a-InGaZnO₄ (low density, 4.75 g/cc), Zn atom (bonded to 4 O; 3.48 Å from the defect) at an O vacancy holding one H (charge -1; as H on metal; the missing O was bonded to 1 In, 1 Ga and 1 Zn; nearest metals Zn at 1.6 Å, Ga at 2.0 Å, In at 2.5 Å, Ga at 3.2 Å and Zn at 3.7 Å) by HSE06 on r2SCAN geometries (remark: such values missed their lab check; a learned potential made the glass; metals trap two of the electrons, and in HSE06 such forms are almost never as stable as charge +1) => quadrupole coupling C_Q of ⁶⁷Zn 33.3 MHz